Computed values

Ag at the Σ9 symmetric tilt boundary with GB plane (221) and tilt axis [1-10] in bcc Mo, solute coverage of one atom per 0.89 nm²
functional: PBEsol
remark: only its sign in r2SCAN was checked against measurements
Rice-Wang change in the work of separation per solute atom (negative if embrittling) (solute at its most stable site on either fracture surface): -1.38 eV

Al-substituting P at the [001] symmetric tilt Σ5 (310) grain boundary in CsCl-type NiAl, solute coverage of one atom per 0.78 nm²
functional: PBEsol
remark: not checked against measurements
Rice-Wang change in the work of separation per solute atom (negative if embrittling) (solute at its most stable site on either fracture surface): -0.66 eV